DFT results

a-SiO2 slab with 4.1 surface OH per nm², RuO4 adsorbed on a full inhibitor layer of 1,3-dimethylimidazol-2-ylidene (bound by IMe + H* → C5H9N2*; 0.7 per nm²), cell footprint 1.45 nm²
functional: transition-state theory on rev-vdW-DF2//r2SCAN+rVV10
remark: not checked against measurements; one patch of a glass that a learned potential made; the slab has a lower form; with estimated vibrations
Arrhenius activation energy of molecular desorption (250 °C): 0.41 eV
log10 of the rate constant of molecular desorption in s⁻¹ (150 °C): 10.5
log10 of the rate constant of molecular desorption in s⁻¹ (250 °C): 11.4
log10 of the rate constant of molecular desorption in s⁻¹ (350 °C): 12.1

non-crystalline Si3N4 with 4.3 surface NH2 and 4.3 surface NH per square nanometer, TiCl4 adsorbed on a full inhibitor layer of acetic acid (bound by AcOH + NH2* → C2H3O2* + NH3; 4.3 per nm²), cell footprint 1.16 nm²
functional: transition-state theory on HSE06-D3(BJ)//r2SCAN+rVV10
remark: not checked against measurements; one patch of a glass that a learned potential made; the slab has a lower form; with estimated vibrations
Arrhenius activation energy of molecular desorption (250 °C): 1.18 eV
log10 of the rate constant of molecular desorption in s⁻¹ (150 °C): 3.6
log10 of the rate constant of molecular desorption in s⁻¹ (250 °C): 6.3
log10 of the rate constant of molecular desorption in s⁻¹ (350 °C): 8.1

bare Ru(0001), (cyclopentadienyl)tris(dimethylamido)hafnium adsorbed on a full inhibitor layer of 1,3-dimethylimidazol-2-ylidene (bound by IMe → C5H7N2* + ½ H2; 3.8 per nm²), less one molecule per cell,, 1.57 nm² cell
functional: transition-state theory on r2SCAN+rVV10
remark: not checked against measurements; with estimated vibrations
Arrhenius activation energy of molecular desorption (250 °C): 1.04 eV
log10 of the prefactor of molecular desorption in s⁻¹ (250 °C): 19.1
log10 of the rate constant of molecular desorption in s⁻¹ (150 °C): 6.7
log10 of the rate constant of molecular desorption in s⁻¹ (250 °C): 9.1
log10 of the rate constant of molecular desorption in s⁻¹ (350 °C): 10.7

bare (110) face of tungsten, HfCl4 adsorbed on a full inhibitor layer of (dimethylamino)dimethyl(octyl)silane (bound by SiMe2(nOct)(NMe2) → SiC11H26N* + CH3*; 1.3 per nm²), less one molecule per cell,, cell footprint 1.48 nm²
functional: transition-state theory on optB88-vdW//r2SCAN+rVV10
remark: not checked against measurements; with estimated vibrations
Arrhenius activation energy of molecular desorption (250 °C): 2.20 eV
log10 of the rate constant of molecular desorption in s⁻¹ (150 °C): -7.9
log10 of the rate constant of molecular desorption in s⁻¹ (250 °C): -2.8
log10 of the rate constant of molecular desorption in s⁻¹ (350 °C): 0.5